{"compound": "gaseous [InCl3]2", "method": "PBE0-D3(BJ)", "μ [D]": 0.00, "ε_HOMO [eV]": -9.51, "calculated ε_LUMO − ε_HOMO [eV]": 6.50, "zero-point energy (ZPE) [kJ mol⁻¹]": 19.7, "entropy at 298 K and standard pressure [J/(mol K)]": 506, "strongest infrared absorption peak, harmonic wavenumber [cm⁻¹]": 255}
{"compound": "isolated system of one neutral krypton atom and one neutral antimony atom", "system": "lowest state identified, negative values mean the antimony end is negative", "method": "scalar-relativistic r2SCAN", "dipole moment function μ(R) at R = 1.3 Å [D]": -4.65, "dipole moment function μ(R) at R = 1.4 Å [D]": -4.75, "dipole moment function μ(R) at R = 1.5 Å [D]": -4.76, "dipole moment function μ(R) at R = 1.6 Å [D]": -4.70, "dipole moment function μ(R) at R = 1.8 Å [D]": -4.43, "dipole moment function μ(R) at R = 2 Å [D]": -4.02}
{"compound": "gaseous ZrCl3(NSi2H6)", "system": "name: trichloro(disilylamido)zirconium", "method": "ωB97M-V without VV10//ωB97X-D3(BJ)", "dipole moment μ [D]": 2.63}
{"compound": "gaseous Ta(NtBu)(NMe2)3", "system": "from the crystal with space group R-3, 2 formula units per primitive cell, hypothetical packing copied from the Nb analogue, an ordered model of a disordered crystal", "method": "rev-vdW-DF2", "μ [D]": 1.49, "harmonic frequency of the softest vibrational mode [cm⁻¹]": 15, "mean distance between bonded tantalum and nitrogen atoms [Å]": 1.955}
{"compound": "isolated system of one neutral helium atom and one neutral iridium atom", "system": "lowest state identified, negative values mean the iridium end is negative", "method": "scalar-relativistic r2SCAN", "dipole moment function μ(R) at R = 0.1 Å [D]": 0.11, "dipole moment function μ(R) at R = 0.125 Å [D]": 0.13, "dipole moment function μ(R) at R = 0.15 Å [D]": 0.16, "dipole moment function μ(R) at R = 0.2 Å [D]": 0.22, "dipole moment function μ(R) at R = 0.25 Å [D]": 0.28, "dipole moment function μ(R) at R = 0.3 Å [D]": 0.37}
{"compound": "an isolated pair of neutral Sc and Os atoms", "system": "lowest electronic state found, positive if the Os end is positive", "method": "scalar-relativistic r2SCAN", "dipole moment function μ(R) at R = 0.3 Å [D]": -0.51, "dipole moment function μ(R) at R = 0.35 Å [D]": 2.92, "dipole moment function μ(R) at R = 0.4 Å [D]": 1.78, "dipole moment function μ(R) at R = 0.45 Å [D]": -0.67, "dipole moment function μ(R) at R = 0.5 Å [D]": -1.08, "dipole moment function μ(R) at R = 0.6 Å [D]": -1.10}
{"compound": "an isolated pair of neutral He and Ga atoms", "system": "lowest electronic state found, positive if the Ga end is positive", "method": "scalar-relativistic r2SCAN", "dipole moment function μ(R) at R = 0.3 Å [D]": 0.06, "dipole moment function μ(R) at R = 0.35 Å [D]": -0.02, "dipole moment function μ(R) at R = 0.4 Å [D]": -0.13, "dipole moment function μ(R) at R = 0.45 Å [D]": -0.26, "dipole moment function μ(R) at R = 0.5 Å [D]": -0.41, "dipole moment function μ(R) at R = 0.6 Å [D]": -2.87}
{"compound": "gaseous AlHCl2", "method": "PBE0-D3(BJ)", "molecular dipole moment [D]": 1.05, "ε_HOMO [eV]": -9.34, "calculated HOMO–LUMO separation [eV]": 7.85, "zero-point energy (ZPE) [kJ mol⁻¹]": 25.9, "entropy S°(T) at T = 298 K [J/(mol K)]": 289}